Calculated properties

crystal; symmetry; measured; method; remark; bulk modulus B [GPa]
Ge1 Mg2 O6 Zr1; R3; -; DFT (PBE); -; 137
Ge1 N4 Si1 Sn1; Pm; -; PET-OMAD-S (machine-learned potential); -; 162
wurtzite silicon carbide; -; SiC (β (3C), F-43m): bulk modulus = 211 GPa (298 K, from elastic constants); DFT (PBE); -; 213
As1 In3 P2; Cc; -; GFN1-xTB (tight binding); -; 63
HfTi3N4; Pm-3m; -; PET-OMAD-S (machine-learned potential); -; 247
InGa4Sb3As2; R3m; -; PET-OMAD-S (machine-learned potential); -; 51
sodium manganese indium telluride (NaMn2InTe4); I-42m; -; MACE-MPA-0 (machine-learned potential); -; 31
HgZn2SeTe2; P3m1; -; PET-OMat-S (machine-learned potential); -; 41
Hg1 Mg1 Se1 Te1; Pmm2; -; PET-MAD-S 1.6 (machine-learned potential); -; 42
mercury magnesium sulfide (HgMgS2); P3m1; -; DFT (PBE); -; 53
hafnium titanium tantalum nitride (HfTiTaN3); P3m1; -; PET-MAD-S 1.6 (machine-learned potential); -; 239
1T-tin diselenide; P-3m1; -; optB88-vdW; -; 32
Cu2AlGaO4; P312; -; MACE-MPA-0 (machine-learned potential); -; 149
Cd1 N2 Si1; P3m1; -; DFT (PBE); -; 134
TiCoAl2 intermetallic; P3m1; -; EAM (force field); doubtful: it relaxed to a cell whose proportions differ from the given one's by over 8%; 89
wurtzite cadmium telluride; P63mc; CdTe (zincblende, F-43m): bulk modulus = 44.5 GPa; DFT (PBEsol); -; 42
Ge1 Mo1 Si1; P4/mmm; -; SevenNet-l3i5 (machine-learned potential); -; 202
yttrium hafnium titanium oxide (Y2HfTiO7); Cm; -; MACE-MPA-0 (machine-learned potential); -; 114
hafnium zirconium vanadium nitride (HfZrVN3); Imm2; -; SevenNet-l3i5 (machine-learned potential); -; 251
calcium iron titanium oxide (CaFe2TiO6); R3; -; MACE-MPA-0 (machine-learned potential); -; 155
Ge1 Mg2 O6 Sn1; R3; -; rigid-ion Morse (force field); -; 165
VNbN2; P-3m1; -; DFT (LDA); -; 356
Al4 As1 P3; I-42m; -; DFT (PBEsol); -; 83
bcc niobium; -; bulk modulus = 170.2 GPa (298 K, isothermal); CHGNet 0.3.0 (machine-learned potential); -; 132